Calculated properties

r2SCAN predicts that Nb$_3$Rh (#225) has an abs. cross section per particle volume (small sphere in water, 400–700 nm) of 8.3 μm²/μm³ and an abs. cross section per particle volume (small sphere in water, 700–1350 nm) of 1.8 μm²/μm³.

r2SCAN predicts that L12 LaPb$_3$ (#221) has an abs. cross section per particle volume (small sphere in water, 400–700 nm) of 14 μm²/μm³ and an abs. cross section per particle volume (small sphere in water, 700–1350 nm) of 3.1 μm²/μm³.